Relaxed structures from a DFT study of Ge on C's site next to N on C's site in C (Fd-3m)

They can include metastable forms, forms that only their symmetry keeps from distorting, and reference structures, such as a clean host or a free molecule. Many lattices were held, and may come from another functional. Learned potentials proposed many of the starting structures, and made any amorphous part.

A supercell with the defect (94 C, 1 Ge and 1 N atoms, net moment 1 μB), relaxed in r2SCAN:
96
Lattice="-7.1196 3.5598 3.5598 -7.1196 -5.3397 1.7799 0 1.7799 8.8994" pbc="T T T"
C -4.007 -2.231 1.326
C -2.207 -0.45 1.312
C -4.916 -3.165 2.18
C -3.083 -1.328 2.191
C -1.343 0.435 2.22
C -4.877 0.467 2.204
C -5.905 -2.356 2.989
C -3.86 -0.329 3.007
C -7.589 -4.033 3.108
C -7.556 -0.447 3.128
C -5.775 1.335 3.122
C -2.195 1.365 3.113
C -6.716 -3.16 3.985
C -10.231 -3.107 3.997
Ge -4.869 -1.353 4.032
C -8.456 -1.332 4.005
C -6.697 0.472 4.034
C -3.066 0.495 3.995
C -8.452 2.233 3.999
C -4.894 2.222 4.003
C -11.121 -2.234 4.881
C -7.562 -2.217 4.893
C -9.348 -0.448 4.895
C -2.195 -0.408 4.911
C -3.999 1.347 4.897
C -7.587 1.352 4.902
C -5.792 3.101 4.89
C -5.886 -0.322 5.044
C -8.437 -3.1 5.782
C -10.239 -1.357 5.768
C -13.8 -1.349 5.775
C -6.704 -1.317 5.825
C -8.473 0.44 5.799
C -4.905 0.497 5.839
C -1.304 0.473 5.787
C -6.687 2.227 5.794
C -3.112 2.225 5.787
C -2.97 -1.156 5.93
C -11.132 -0.496 6.643
C -7.543 -3.992 6.673
C -9.34 -2.23 6.672
C -5.761 -2.222 6.664
C -7.588 -0.45 6.705
C -3.984 -0.404 6.702
C -9.362 1.328 6.692
C -2.213 1.345 6.679
C -5.785 1.365 6.708
C -7.58 3.105 6.679
C -6.654 -3.115 7.557
C -12.028 -1.365 7.555
C -8.458 -1.351 7.576
C -4.881 -1.33 7.558
C -10.242 0.337 7.557
C -6.683 0.449 7.578
C -3.113 0.473 7.593
C -8.468 2.221 7.577
C -4.901 2.236 7.584
C -6.691 3.985 7.566
C -7.552 -2.233 8.445
C -12.932 -0.495 8.448
C -11.126 -2.235 8.456
C -9.339 -0.484 8.452
C -5.783 -0.446 8.45
N -11.11 1.006 8.468
C -7.571 1.334 8.46
C -4.001 1.349 8.47
C -5.786 3.113 8.463
C -8.446 -3.116 9.342
C -10.238 -1.354 9.348
C -6.679 -1.341 9.33
C -12.021 0.345 9.345
C -8.48 0.448 9.331
C -4.896 0.442 9.344
C -3.115 2.229 9.347
C -6.676 2.221 9.351
C -5.784 -2.256 10.2
C -9.343 -2.232 10.231
C -11.126 -0.476 10.248
C -7.594 -0.443 10.205
C -5.781 1.326 10.232
C -9.331 1.365 10.246
C -7.548 3.118 10.24
C -4.001 3.129 10.221
C -12.013 -1.342 11.127
C -8.468 -1.339 11.116
C -6.712 0.423 11.09
C -10.239 0.455 11.114
C -8.434 2.224 11.146
C -6.665 4.002 11.123
C -12.891 -0.453 12.006
C -9.344 -0.438 12.005
C -11.12 1.335 12.007
C -9.337 3.12 12.022
C -7.556 4.887 12.006
C -12.014 0.431 12.885
C -10.234 2.224 12.903

A supercell with the defect (94 C, 1 Ge and 1 N atoms, net moment 1 μB), relaxed in HSE06:
96
Lattice="-7.1196 3.5598 3.5598 -7.1196 -5.3397 1.7799 0 1.7799 8.8994" pbc="T T T"
C -4.007 -2.231 1.327
C -2.207 -0.45 1.312
C -4.915 -3.165 2.179
C -3.082 -1.328 2.191
C -1.344 0.435 2.22
C -4.877 0.467 2.204
C -5.906 -2.357 2.987
C -3.859 -0.328 3.006
C -7.589 -4.033 3.108
C -7.555 -0.447 3.128
C -5.776 1.335 3.122
C -2.194 1.366 3.113
C -6.716 -3.16 3.986
C -10.23 -3.107 3.997
Ge -4.867 -1.355 4.034
C -8.455 -1.332 4.005
C -6.697 0.472 4.033
C -3.065 0.496 3.995
C -8.452 2.233 3.999
C -4.894 2.223 4.003
C -11.121 -2.234 4.881
C -7.561 -2.217 4.893
C -9.348 -0.449 4.895
C -2.194 -0.406 4.91
C -4 1.347 4.897
C -7.588 1.352 4.903
C -5.792 3.101 4.89
C -5.887 -0.321 5.045
C -8.437 -3.1 5.783
C -10.238 -1.358 5.768
C -13.799 -1.349 5.775
C -6.705 -1.317 5.826
C -8.472 0.44 5.799
C -4.904 0.498 5.84
C -1.303 0.473 5.787
C -6.687 2.227 5.794
C -3.112 2.225 5.787
C -2.97 -1.154 5.93
C -11.133 -0.497 6.643
C -7.543 -3.992 6.673
C -9.34 -2.23 6.672
C -5.761 -2.223 6.664
C -7.588 -0.45 6.705
C -3.986 -0.403 6.704
C -9.363 1.328 6.692
C -2.213 1.345 6.679
C -5.786 1.365 6.708
C -7.58 3.105 6.679
C -6.653 -3.115 7.557
C -12.027 -1.365 7.555
C -8.458 -1.352 7.576
C -4.881 -1.33 7.559
C -10.242 0.337 7.557
C -6.683 0.449 7.577
C -3.112 0.474 7.593
C -8.468 2.221 7.577
C -4.901 2.236 7.585
C -6.691 3.985 7.566
C -7.552 -2.233 8.446
C -12.932 -0.495 8.447
C -11.127 -2.235 8.456
C -9.339 -0.484 8.453
C -5.783 -0.446 8.45
N -11.111 1.002 8.467
C -7.572 1.334 8.46
C -4.002 1.349 8.471
C -5.786 3.113 8.463
C -8.446 -3.116 9.342
C -10.238 -1.355 9.348
C -6.679 -1.34 9.33
C -12.021 0.344 9.344
C -8.48 0.448 9.331
C -4.896 0.442 9.344
C -3.115 2.229 9.347
C -6.676 2.221 9.351
C -5.785 -2.256 10.2
C -9.343 -2.232 10.232
C -11.126 -0.477 10.248
C -7.594 -0.443 10.205
C -5.782 1.326 10.233
C -9.33 1.364 10.246
C -7.549 3.117 10.24
C -4.001 3.129 10.221
C -12.013 -1.342 11.127
C -8.467 -1.339 11.116
C -6.713 0.423 11.089
C -10.239 0.455 11.114
C -8.434 2.225 11.145
C -6.664 4.002 11.123
C -12.892 -0.453 12.006
C -9.344 -0.438 12.005
C -11.12 1.335 12.007
C -9.337 3.12 12.022
C -7.556 4.887 12.006
C -12.014 0.431 12.885
C -10.234 2.224 12.903

A supercell with the defect (94 C, 1 Ge and 1 N atoms, net moment 1 μB), relaxed in PBEsol:
96
Lattice="-7.1196 3.5598 3.5598 -7.1196 -5.3397 1.7799 0 1.7799 8.8994" pbc="T T T"
C -4.007 -2.231 1.327
C -2.207 -0.45 1.311
C -4.914 -3.165 2.18
C -3.082 -1.329 2.19
C -1.344 0.435 2.22
C -4.878 0.467 2.203
C -5.906 -2.359 2.987
C -3.857 -0.326 3.003
C -7.589 -4.033 3.108
C -7.555 -0.447 3.128
C -5.776 1.335 3.121
C -2.193 1.366 3.113
C -6.716 -3.16 3.987
C -10.23 -3.107 3.997
Ge -4.868 -1.35 4.032
C -8.455 -1.332 4.005
C -6.698 0.472 4.032
C -3.065 0.496 3.995
C -8.452 2.233 3.998
C -4.894 2.222 4.003
C -11.121 -2.234 4.882
C -7.561 -2.217 4.893
C -9.348 -0.448 4.895
C -2.197 -0.409 4.909
C -3.999 1.346 4.897
C -7.588 1.352 4.903
C -5.792 3.101 4.89
C -5.889 -0.318 5.047
C -8.436 -3.1 5.783
C -10.238 -1.357 5.769
C -13.799 -1.349 5.775
C -6.705 -1.318 5.826
C -8.473 0.44 5.799
C -4.905 0.498 5.84
C -1.305 0.472 5.787
C -6.687 2.227 5.794
C -3.112 2.225 5.787
C -2.977 -1.163 5.923
C -11.133 -0.495 6.644
C -7.543 -3.992 6.673
C -9.339 -2.23 6.672
C -5.761 -2.222 6.665
C -7.589 -0.45 6.705
C -3.986 -0.406 6.7
C -9.362 1.328 6.692
C -2.214 1.344 6.679
C -5.786 1.366 6.709
C -7.58 3.106 6.679
C -6.653 -3.115 7.557
C -12.027 -1.364 7.556
C -8.458 -1.352 7.576
C -4.882 -1.33 7.559
C -10.24 0.338 7.558
C -6.683 0.449 7.578
C -3.112 0.472 7.592
C -8.468 2.221 7.576
C -4.901 2.236 7.585
C -6.691 3.985 7.567
C -7.552 -2.234 8.446
C -12.931 -0.493 8.448
C -11.127 -2.235 8.456
C -9.337 -0.484 8.454
C -5.782 -0.446 8.45
N -11.103 1.008 8.476
C -7.572 1.334 8.46
C -4.002 1.349 8.47
C -5.786 3.113 8.463
C -8.446 -3.117 9.342
C -10.238 -1.354 9.349
C -6.679 -1.341 9.33
C -12.021 0.346 9.347
C -8.48 0.447 9.331
C -4.896 0.442 9.344
C -3.115 2.229 9.347
C -6.676 2.221 9.351
C -5.784 -2.257 10.199
C -9.342 -2.232 10.231
C -11.125 -0.477 10.25
C -7.594 -0.444 10.204
C -5.781 1.326 10.233
C -9.331 1.363 10.245
C -7.55 3.117 10.24
C -4.001 3.13 10.221
C -12.014 -1.343 11.127
C -8.467 -1.339 11.116
C -6.712 0.424 11.09
C -10.239 0.454 11.115
C -8.435 2.225 11.144
C -6.665 4.002 11.123
C -12.892 -0.453 12.006
C -9.343 -0.438 12.005
C -11.12 1.335 12.007
C -9.338 3.12 12.021
C -7.556 4.886 12.005
C -12.014 0.43 12.885
C -10.234 2.224 12.903

A supercell with the defect (94 C, 1 Ge and 1 N atoms, net moment 1 μB), relaxed in RPBE:
96
Lattice="-7.1196 3.5598 3.5598 -7.1196 -5.3397 1.7799 0 1.7799 8.8994" pbc="T T T"
C -4.007 -2.231 1.327
C -2.207 -0.45 1.311
C -4.915 -3.165 2.179
C -3.082 -1.329 2.19
C -1.344 0.435 2.22
C -4.878 0.467 2.203
C -5.906 -2.359 2.987
C -3.857 -0.325 3.003
C -7.589 -4.033 3.108
C -7.555 -0.447 3.128
C -5.776 1.335 3.121
C -2.194 1.366 3.113
C -6.716 -3.16 3.987
C -10.23 -3.107 3.997
Ge -4.868 -1.35 4.033
C -8.455 -1.332 4.005
C -6.698 0.473 4.032
C -3.065 0.496 3.995
C -8.452 2.233 3.998
C -4.894 2.222 4.003
C -11.121 -2.234 4.882
C -7.561 -2.217 4.893
C -9.348 -0.449 4.894
C -2.197 -0.409 4.909
C -4 1.347 4.897
C -7.588 1.352 4.902
C -5.792 3.101 4.89
C -5.889 -0.318 5.047
C -8.436 -3.1 5.783
C -10.238 -1.357 5.768
C -13.799 -1.349 5.775
C -6.705 -1.318 5.826
C -8.472 0.44 5.799
C -4.905 0.498 5.84
C -1.305 0.472 5.787
C -6.687 2.227 5.794
C -3.112 2.225 5.787
C -2.975 -1.161 5.925
C -11.133 -0.495 6.644
C -7.543 -3.992 6.673
C -9.339 -2.23 6.672
C -5.761 -2.222 6.665
C -7.589 -0.45 6.705
C -3.986 -0.406 6.701
C -9.362 1.328 6.692
C -2.214 1.344 6.679
C -5.786 1.366 6.709
C -7.58 3.105 6.679
C -6.654 -3.115 7.557
C -12.027 -1.364 7.556
C -8.458 -1.352 7.576
C -4.882 -1.33 7.558
C -10.239 0.338 7.556
C -6.683 0.449 7.578
C -3.113 0.472 7.592
C -8.469 2.221 7.577
C -4.901 2.236 7.585
C -6.691 3.985 7.567
C -7.552 -2.234 8.446
C -12.931 -0.493 8.447
C -11.127 -2.235 8.456
C -9.337 -0.485 8.453
C -5.783 -0.446 8.45
N -11.101 1.009 8.477
C -7.572 1.334 8.46
C -4.002 1.349 8.47
C -5.786 3.113 8.463
C -8.446 -3.117 9.342
C -10.238 -1.355 9.348
C -6.679 -1.341 9.33
C -12.022 0.345 9.348
C -8.48 0.447 9.331
C -4.896 0.442 9.344
C -3.115 2.229 9.347
C -6.676 2.221 9.351
C -5.784 -2.257 10.199
C -9.342 -2.232 10.231
C -11.125 -0.477 10.25
C -7.594 -0.444 10.204
C -5.782 1.326 10.233
C -9.331 1.363 10.245
C -7.55 3.117 10.24
C -4.001 3.13 10.221
C -12.014 -1.343 11.127
C -8.467 -1.339 11.116
C -6.712 0.424 11.09
C -10.239 0.454 11.115
C -8.435 2.224 11.144
C -6.665 4.002 11.123
C -12.892 -0.453 12.006
C -9.343 -0.438 12.005
C -11.12 1.335 12.007
C -9.338 3.12 12.021
C -7.556 4.886 12.005
C -12.014 0.43 12.885
C -10.234 2.224 12.902
